Calculated properties

Task: estimate the PET-MAD-S 1.6 (machine-learned potential) result for a 2D form of Pt2Sn2Se7S.
Answer: alloy formation energy referenced to the corresponding SnPtS4 and SnPtSe4 sheets 5.120 meV/atom

Q: What does HSE give for a 2D form of Pt2Sn2Se3S5 (remark: doubtful: it includes the strain energy of another functional's geometry)?
A: The alloy formation energy referenced to the corresponding SnPtS4 and SnPtSe4 sheets is 18.74 meV/atom.

Q: What does revPBE give for a 2D form of PtSnSe2S2 (remark: doubtful: it includes the strain energy of another functional's geometry)?
A: The alloy formation energy referenced to the corresponding SnPtS4 and SnPtSe4 sheets is 21.29 meV/atom.